{"formula": "Zr5TiZn4", "sg": "P4/mmm", "case": "neutral Ti vacancy, 40-atom cell", "xc": "HSE06", "density of states N(E) averaged over approximately EF ± 0.4 eV [states/eV per atom]": 0.544}
{"formula": "HfZr7N8", "sg": "P-6m2", "case": "O substituting for N (site 1 of 4), 12.5% O", "xc": "HSE12s", "density of states N(E) averaged over approximately EF ± 0.4 eV [states/eV per atom]": 0.230}